compound, symmetry, system, theory, remark, result
amorphous Si3N4 with 4.3 × 10¹⁴ F/cm² and 4.3 × 10¹⁴ NH/cm², -, "etch step (*N)2(*NH)SiF + HF(g) + H2O(g) → (*N)(*NH)SiF2 + *NH + H2O(g) (HF breaking the Si-N back bond (to *N), with H2O as the proton's relay), Si center, neighbors before reaction F (1.59 Å), N (1.69 Å), N (1.80 Å) and N (1.84 Å), scission of the 1.80 Å bond, 1.16 nm² cell", HSE06-D3(BJ)//r2SCAN+rVV10, "not checked against measurements; one patch of a glass that a learned potential made; one site of one small amorphous model; the surface is metastable, as it has a lower form", co-adsorption energy of the two reactant molecules (negative if bound) -1.15 eV; reaction energy from separated reactants to separated products at the most favorable site found -2.17 eV
"one Mn atom on free-standing pristine graphene, at 2% biaxial tension", -, -, r2SCAN+rVV10, this method missed its lab check; may not be converged, "binding energy at the most stable site, relative to the free atom (positive = bound) 0.58 eV; ETS (through-sheet penetration, free atom = 0) 7.07 eV; energy at the most stable site relative to bulk Mn 2.87 eV; transition-state energy for passing through the sheet, relative to bulk Mn 10.53 eV"
monoclinic ZrO2, P21/c, "Al on Zr's site next to a vacancy of O, charge 0, spin 1/2, on the O site with 3 Zr at a mean 2.09 Å, about C1 symmetry, nucleus: O with 1 Al at 1.85 Å and 2 Zr at 2.05 to 2.17 Å, 4.1 Å from the atom with the most spin", r2SCAN on HSE06 geometries, in a test radical the isotropic part was over 25% off the all-electron value, Fermi contact hyperfine coupling a_iso of ¹⁷O -8.71 MHz; A_dip(¹⁷O) (A∥ = A_iso + 2A_dip) -1.33 MHz
reaction Ru(Me-amd)2(CO)2* + O* → Ru(Me-amd)(CO)2* + CH3NC(CH3)(O)NCH3* on Ru(0001), -, "Me-amd: N,N'-dimethylacetamidinate", RPBE//rev-vdW-DF2, this method puts whole depositions too far uphill; a ligand is bound by another atom than usual, reaction energy with each species adsorbed separately 0.59 eV
wurtzite gallium mononitride, -, "(N_i–Sc_Ga) defect complex, charge 0, spin 1/2, about C1 symmetry, nucleus: Sc with 5 N at 2.01 to 2.16 Å, part of the defect, 2.01 Å from the atom with the most spin", DD-PBE0 on HSE06 geometries, -, Voronoi spin population of the atom -0.003 electrons
baddeleyite-type hafnium dioxide, -, "(Mg_Hf–F_O) defect complex, charge 0, spin 1/2, on the O site with 3 Hf at a mean 2.08 Å, about C1 symmetry, nucleus: Hf with 7 O at 2.03 to 2.22 Å, 2.17 Å from the atom with the most spin", r2SCAN on HSE06 geometries, this charge is never the stable one, Voronoi spin population of the atom -0.013 electrons
B4 zinc monoxide, -, "(Si_Zn–Cu_Zn) defect complex, charge +2, spin 1/2, about C1 symmetry, nucleus: Cu with 3 O at 1.88 to 1.89 Å, part of the defect and with the most spin", PBEsol on HSE06 geometries, not checked against measurements, ⁶³Cu NQCC (eQV_zz/h) 40.8 MHz
amorphous SiO2 with 4.1×10¹⁴ OH/cm², -, "reaction O-H* + O-Mn(EtCp)* → (O)2Mn* + EtCpH (later ligand exchange; following O-H* + Mn(EtCp)2 → O-Mn(EtCp)* + EtCpH; the grafted Mn is bonded to one O and one OH of the surface), slab model with a 1.45 nm² lateral cell", HSE06-D3(BJ)//r2SCAN+rVV10, not checked against measurements; one patch of a glass that a learned potential made; the reference surface isn't in its lowest form, E_des (product) 1.29 eV
a-Al2O3 functionalized with OH at 7.2 groups/nm², -, "N atom (bonded to C and W; accepting an H bond from O) of intact adsorbed W(NtBu)2(NMe2)2, coverage 0.45 × 10¹⁴ cm⁻²", PBEsol ΔSCF on r2SCAN+rVV10 geometries, "its lab check passed, but had no case like this; one small patch, and a learned potential made the glass; the surface is metastable, as it has a lower form; at best metastable, as a reacted form is lower", "N 1s binding energy (referenced to the vacuum level of the adsorbate-free surface, calibrated to one measured line) 402.48 eV"
Cl/Si(111) at a coverage of one Cl on every top-layer Si atom, -, "etch step (*Si)3SiCl + NH3(g) → (*Si)3Si(NH2) + HCl(g) (NH3 replacing Cl), simulation box with 1.15 nm² in-plane area", transition-state theory on r2SCAN+rVV10, this method missed its lab check on barriers, log10(r/s⁻¹) for barrier crossing per vacant site from the gas at 1 Torr and 25 °C -12.4; log10(r/s⁻¹) for barrier crossing per vacant site from the gas at 1 Torr and 250 °C -6.5; log10(r/s⁻¹) for barrier crossing per vacant site from the gas at 1 Torr and 600 °C -3.3; base-10 logarithm of the first-order rate constant in s⁻¹ for reaction of the adsorbed reactant at 25 °C -6.1
cubic ruthenium monoaluminide, Pm-3m, "La diffusion by exchange with a vacancy, substitutional on the Al site, paired with V_Al", r²SCAN, this method missed its lab check; a structure wasn't relaxed in its final electronic state; an upper bound; the vacancy wasn't relaxed in its final electronic state, activation energy of diffusion at a fixed vacancy concentration 2.94 eV
β-ZrF4(100) with one extra ZrF4 unit, -, "reaction ZrI3* + F* + SiI4(g) → ZrI4* + SiFI3(g) at the added Zr atom (originally bonded to 6 F), periodic surface cell, 1.54 nm² in area", ωB97M-V//r2SCAN+rVV10, not checked against measurements, energy change on ligand uptake 0.32 eV
the gas-phase ligand exchange Rh(CH2CHCH2)3 + GeH4 → RhH(CH2CHCH2)2 + GeH3CH2CHCH2, -, -, PW6B95-D3(BJ)//ωB97X-D3(BJ), "not checked against measurements; part of the path wasn't followed, so the barrier may be higher", enthalpy of the singlet transition state relative to the separated reactants at 298 K 91.6 kJ/mol
InSb (F-43m) at a substitutional Si doping level of 2.3×10²⁰ cm⁻³ (In-site dopant fraction x = 1.56%), -, "periodically repeated neutral impurity, at the pure host's r2SCAN+rVV10 lattice constants, SOC not included", r²SCAN, the same calculation in HSE06 missed its lab check, calculated doping-induced band gap change between the host-like band edges -0.071 eV
a-InGaZnO (In:Ga:Zn = 1:3:2), -, "O atom (bonded to 1 Ga and 2 Zn; to 1 Ga and 3 Zn without the defect; 3.69 Å from the defect) at interstitial H (charge +1; as a hydroxyl; nearest metals Ga at 2.4 Å, In at 2.6 Å, Ga at 2.7 Å, Zn at 2.9 Å and Ga at 3.2 Å)", LAK on r2SCAN geometries, such values missed their lab check; a learned potential made the glass, ¹⁷O quadrupole coupling constant (C_Q) 3.92 MHz
Ge–Ge bond scission by OH⁻ in water for the germanium model cluster GeH2(GeH3)–GeH3, -, "with 6 extra water molecules treated explicitly, 1 mol L⁻¹ etchant, direct pathway involving no adduct", ωB97M-V/SMD//B3LYP-D4, "this method missed its lab check; no saddle was found, so a constrained structure stands in for it", "G_rel of the first TS (Ge-O forming, Ge-Ge breaking) at 25 °C, referenced to the free reactants 88.7 kJ/mol"
H elimination from adsorbed cyclo[CH(SiH3)CHCHCHCH] to adsorbed cyclo[CH(SiH2)CHCHCHCH] plus adsorbed H on the Si-terminated Mo5Si3(110) surface, -, -, harmonic transition-state theory on rev-vdW-DF2, this method missed its lab check on barriers; it probably has a faster way to split; no saddle was found on the path, "lg(k_fwd/s⁻¹) at 200 °C 11.6; lg(k_fwd/s⁻¹) at 300 °C 11.9; lg(k_fwd/s⁻¹) at 400 °C 12.2; log10 kb (s⁻¹ per site, unit coverages) at 300 °C 4.4; log10 of the reactive sticking probability at 300 °C 0.0"
"aqueous conversion of [Zr(C6H5O7)(OH)2(H2O)2]⁻ (capped octahedral, singlet, ligand bound by 1 alcohol O and 2 carboxyl O, protonated at carboxyl O) to [Zr(C6H6O7)(OH)3]⁻ (octahedral, singlet, ligand bound by 1 alcohol OH and 2 carboxyl O, protonated at carboxyl O and coordinated alcohol O)", -, "balanced by liquid water; ligand, in any protonation state: citrate", ωB97M-V/SMD//B3LYP-D4 with no outer waters, not checked against measurements, ΔG° at 25 °C 1.5 kJ/mol
clean InN (10-10), -, "reaction In(CH3)3(g) → In(CH3)2* + CH3* (dissociative adsorption; In(CH3)2 goes to the N atom and CH3 to the In atom) at two top atoms that face each other across a trough (bare In and bare N), slab model with a 1.61 nm² lateral cell", RPBE//r2SCAN+rVV10, not checked against measurements, "adsorption energy before reaction, E(adsorbed) − E(separated) -0.46 eV; reaction energy with the separated reactants as the zero of energy, to the product -0.91 eV"
w-aluminium nitride, -, "(Zn_Al–Ga_Al) defect complex, charge +1, spin 1, about Cs symmetry, nucleus: Zn with 4 N at 1.92 to 2.15 Å, part of the defect, 2.15 Å from the atom with the most spin", DD-PBE0 on HSE06 geometries, -, CQ(⁶⁷Zn) -42.7 MHz; Voronoi spin population of the atom 0.102 electrons
a-InGaZnO (In:Ga:Zn = 2:3:1), -, "O atom (bonded to 2 In and 2 Ga at 1.85 to 2.38 Å), no defects, quench #7", HSE06 on r2SCAN geometries, such values missed their lab check; a learned potential made the glass, ¹⁷O quadrupole coupling constant (C_Q) -4.13 MHz
4H-carborundum, P63mc, "(O_C–Al_Si) defect complex, lowest-energy configuration for each charge state", r²SCAN, not checked against measurements, "(0/-) level relative to the valence band maximum 2.53 eV; pressure coefficient of the energy separation from the VBM up to the (0/-1) level 9 meV/GPa; shift per unit pressure of the (0/-1) trap depth measured from the conduction band edge, EC − ET -6 meV/GPa"
the reaction Mo(PF3)5* → Mo(PF3)4* + PF3* on Mo/Si-terminated tetragonal MoSi2(110), -, -, rev-vdW-DF2, "this method missed its lab check; only an estimate, as no saddle converged", transition-state energy relative to the adsorbed reactant 0.10 eV
monoclinic indium gallium zinc oxide, P2/m, "(V_Ga–Hf_In) defect complex, with an ordered cation distribution, In sublattice site surrounded by 6 O at 2.19 Å on average, net spin moment 2 μB when the charge is 0 and 1 μB when it is -1", r²SCAN, one charge is never the lowest (negative U); this method missed its lab check, (0/-) level relative to the valence band maximum 0.35 eV; (0/-) level's depth below the conduction band minimum 1.45 eV